Computed values

formula	system	theory	Ta–O(carboxy) bond length, shortest [Å]	longest Ta–O(carboxyl) bond length [Å]	r_min(Ta–N_amine) [Å]	maximum Ta–N_amine distance [Å]	r(Ta-oxo) [Å]	shortest Ta–O(hydroxide) distance [Å]
[TaO(C2H4NO2)2(OH)2]⁻ in aqueous solution	pentagonal bipyramidal, singlet, ligand bound by 2 amine N and 2 carboxyl O; ligand, in any protonation state: glycinate	B3LYP-D4/C-PCM with no outer waters	2.157	2.167	2.307	2.315	1.802	2.014